Computed values

HSE06-D3(BJ)//r2SCAN+rVV10 run on amorphous SiO₂ with 1.4 × 10¹⁴ free OH groups/cm², etch step (*O)3Si(OH) + HF(g) + HF(g) → (*O)3SiF + HF(g) + H2O(g) (HF replacing OH, with a second HF as the proton's relay), Si site, reactant r(Si-O) = 1.62, 1.64, 1.64, 1.66 Å, rupture of the 1.62 Å bond, A_cell = 1.45 nm² (remark: one patch of a glass that a learned potential made; one site of one small amorphous model; other bonds change too; the surface is metastable, as it has a lower form) finished: computed electronic band gap of the thin slab model at the end of the step, including surface states, with any evolved gas removed = 6.94 eV, vacuum-aligned highest occupied level of the product slab, free of gaseous products = -8.97 eV, slab LUMO energy vs. vacuum after reaction, with any gas-phase product removed = -2.03 eV
r2SCAN+rVV10 run on H-terminated Si(111) (one H per surface Si atom), etch step (*Si)GeHCl2 + HF(g) → *SiH + GeHCl2F(g) (HF breaking the last Ge-Si back bond), cell area 1.15 nm² (remark: its k-points omit Γ, so the gap may be too wide) finished: computed thin-slab energy gap before the reaction step, taking surface states into account = 1.43 eV, computed thin-slab energy gap at the reaction saddle point, taking surface states into account = 1.43 eV, computed electronic band gap of the thin slab model at the end of the step, including surface states, with any evolved gas removed = 1.43 eV
HSE06-D3(BJ)//r2SCAN+rVV10 run on amorphous Si₃N₄ with NH₂ and NH surface densities of 4.3 and 4.3 nm⁻², etch step (*N)2Si(OH)2 + H2O(g) → (*N)Si(OH)3 + *NH (H2O breaking the Si-N back bond; once the site has reacted with 1 H2O), reacting Si: initial d(Si-O) = 1.63, 1.66 Å, d(Si-N) = 1.75, 1.79 Å, 1.75 Å bond broken, 1.16 nm² supercell (remark: one patch of a glass that a learned potential made; one site of one small amorphous model; the surface is metastable, as it has a lower form) finished: computed thin-slab energy gap before the reaction step, taking surface states into account = 4.63 eV, highest occupied level of the slab relative to the vacuum level before reaction = -5.60 eV, slab LUMO energy vs. vacuum before the reaction step = -0.97 eV, computed thin-slab energy gap at the reaction saddle point, taking surface states into account = 4.67 eV